formula & symmetry & case & method & result \\
\hline
TiNbGa6 & P4/mmm & neutral Ti-on-Ga antisite (next to 8 Ga and 4 Ti), 32-atom cell & HSE12s & density of electronic states g(E) within roughly 0.4 eV on either side of the Fermi level 0.230 states/eV per atom \\
tetragonal In4 Sb1 Te3 & I4/mmm, No. 139 & - & PBEsol & formation energy from the elements -0.23 eV/atom \\
Pb3Sn3SeTe5 & P2/m & (110) surface, 11.6 Å film & MS2 & E$_{vac}$ − E$_{CBM}$ 4.15 eV \\
Ba2AgCuTe2F2 & P-4m2 & - & r2SCAN & cell length a 4.501 Å; c lattice constant 9.521 Å \\